Calculated properties

We ran rigid-ion Morse (force field) on CaGe4O9 (C2) (+1% biaxial strain in the (010) plane) and found that its strain energy Es is 1.815 meV per atom and its average of the two in-plane principal stresses (tension taken as positive) is 2.276 GPa.
We ran WC on gallium (Cmcm) (P = 12 GPa) and found that its N(E) within ~0.2 eV of EF is 0.322 states/eV per atom.